First-principles data

1. Cs2PdS2 (Cmc21): DFT (r2SCAN) directionally averaged hole effective mass (harmonic mean) 1.444 m_0
2. HfZn2Ga2(110) surface (Cmcm), 7.6 Å slab: optPBE-vdW (remark: doubtful) density of states within about 0.2 eV of the Fermi energy 0.346 states/eV per atom
3. CdHg2Te3 (Cc), (010) surface, 20.7 Å film: DFT (PBEsol) electron affinity (EA) 4.60 eV
4. BaNi2Ga2(100) surface (I4/mmm), 10.4 Å slab: hybrid DFT (HSE06) (remark: doubtful: it includes the strain energy of another functional's geometry) E_surf 0.86 J/m^2
5. D024 ZrPt3 (P63/mmc), (0001) surface, 16.2 Å film: EAM (force field) E_surf 1.77 J/m^2
6. PtCuAl (F-43m): optB88-vdW density of states within about 0.2 eV of the Fermi energy 0.354 states/eV per atom, mean carrier speed at the Fermi energy 8.681 10⁵ m/s
7. Ga3Al5N7P (P3m1), neutral P-on-Ga antisite defect (site 3 of 3), 48-atom cell, chemical potentials of the pure elements: SCAN+rVV10 (remark: doubtful: it includes the strain energy of another functional's geometry) formation energy 3.23 eV
8. HfZrSn2S8(100) surface (I-4m2), 4.2 Å slab: hybrid DFT (HSE06) computed Eg (direct) 2.421 eV